Cu-Al compound Cu₂Al₃ in P3̄m1, free-standing 0.62 nm diameter [10-10] nanowire, modeled as a periodic Al₉Cu₆ cell of 15 atoms by r2SCAN (remark: this method missed its lab check on elements' work functions; magnetic here, unlike the bulk, perhaps spuriously) => WF 4.40 eV
diamond cubic Si, substitutional Zn dopant paired with an interstitial Co atom, net magnetization 1 μB (q = 0), 2 μB (q = -1) by HSE06 (remark: the spin is unsure; such energies were too low in their lab check) => vertical emission energy for radiative electron capture at charge state 0 0.63 eV, vertical electron photoionization energy of the defect in charge state -1 0.87 eV, vertical emission energy for radiative hole capture at charge state -1 0.27 eV, E_abs for hole photoemission to the valence band from q = 0 (vertical) 0.51 eV
loss of one H atom from adsorbed CH₃OH to the Rh(111) surface, leaving CH₂OH* and H*, at a PF₃ precoverage of 3.0 per nm², surface cell area 1.01 nm² by harmonic transition-state theory on RPBE//rev-vdW-DF2 (remark: any barrier to entering the layer is left out) => decadic logarithm of the reactive sticking coefficient at 300 °C in the absence of blocking by the layer -10.6
amorphous In-Zn oxide (In:Zn = 5:1), O atom (bonded to 4 In; 2.74 Å from the defect) at interstitial H (charge -1; as H on metal; nearest metals In at 1.9 Å, In at 2.0 Å, Zn at 2.7 Å, In at 2.9 Å and In at 3.5 Å) by HSE06 on r²SCAN geometries (remark: such values missed their lab check; a learned potential made the glass; usually not the lowest form at this charge; includes a lasting rearrangement of the glass) => ¹⁷O NMR quadrupolar coupling parameter C_Q -1.46 MHz
gaseous Ir(SiHCl2)Cl2 by PW6B95-D3(BJ)//ωB97X-D3(BJ) (remark: the singlet is spin-contaminated, so the true gap may be twice this; strong spin-orbit coupling is left out) => singlet energy relative to the triplet 16.8 kJ/mol
perovskite cell of 8 SrTiO₃ units with co-substitution of 4 Sr by Nd and 4 Ti by Al, disorder modeled by one SQS, zero external stress, Cc space group, a ≤ b ≤ c in pseudocubic notation by r²SCAN+rVV10 (remark: not checked against measurements; omits the quantum motion that keeps real SrTiO3 non-polar; includes local shifts around the defects) => average a-axis polar displacement of titanium atoms 0.009 Å, average b-axis polar displacement of titanium atoms 0.010 Å, average Ti polar off-centering along c 0.010 Å, polarization P from ionic displacements and formal charges 1.0 μC/cm²
Ta atom inserted into amorphous Ta₃₉Al₁₄N₄₇, initially placed in the largest voids and relaxed, averaged over sites by PBEsol on r²SCAN geometries (remark: not checked against measurements; a learned potential made the glass) => dissolution energy relative to bulk Ta 0.98 eV
a-InGaO (In:Ga = 1:2), O atom (bonded to 1 In and 2 Ga at 1.80 to 2.21 Å), quenched structure 6, no defects by r2SCAN (remark: such values missed their lab check; a learned potential made the glass; the sign means little, as η is near 1) => ¹⁷O NMR quadrupolar coupling parameter C_Q -4.93 MHz, EFG asymmetry parameter η 0.98
wurtzite GaN in P6₃mc, Ca-on-Ga substitution paired with a P-on-N substitution, spin-polarized, total moment 0 μB at charge state +3 and 1 μB at charge state +2, not the lowest-energy structure but a metastable one at charge state +3 by HSE06 (remark: it has rearranged away from the named sites; one charge is never the lowest (negative U); the same atoms are lower as another defect) => total mass-weighted distortion ΔQ (+3/+2) 2.12 amu^½ Å, maximum ionic displacement between the +3 and +2 charge states 0.12 Å
a regular Si-O bond near the interface of HfO2 on Si(001), 0.4 Å into the Si from interface 1, the upper (001) face of Si against HfO2, total charge 0, reaction: Si-O + H2O → Si-OH + H-O by HSE06 + transition-state theory with a kT/h prefactor (remark: one path at one site in one model; the bonds that change differ from those named; not checked against measurements) => log10(k_forward [s⁻¹]), ZPE included, at 125 °C -4.0, log10(k_forward [s⁻¹]), ZPE included, at 400 °C 3.1, base-10 logarithm of the reverse rate constant (s⁻¹) including zero-point energy at 125 °C 2.6, base-10 logarithm of the reverse rate constant (s⁻¹) including zero-point energy at 400 °C 7.1
oxygen interstitial close to the amorphous HfO₂/amorphous InGa₃Zn₂O₈ interface, on the amorphous InGa₃Zn₂O₈ side of interface 1 at 0.3 Å, 1 O + 2 Zn neighbours in the +1 state and 2 Hf + 2 Zn in the -2 state by HISS (remark: one site in one model; not converged with the cell's size; the same calculation in HSE06 missed its lab check) => E(+1/0) − E_V, with E_V of amorphous InGa₃Zn₂O₈ 2.28 eV
clean (001) face of HfO₂ in the monoclinic phase, surface Hf atom (bonded to 4 O, and to O of the adsorbate; 0.7 Å below the adsorbate-free surface's top heavy atom) beside intact adsorbed AlMe2(OiPr), θ = 0.95 nm⁻² by HSE06 ΔSCF on r²SCAN+rVV10 geometries (remark: its lab check passed, but had no case like this; the surface is metastable, as it has a lower form; at best metastable, as a reacted form is lower; a bond of the surface opens; less sure for a transition metal in a compound) => Hf 4f7/2 core-level shift with respect to the substrate line 0.03 eV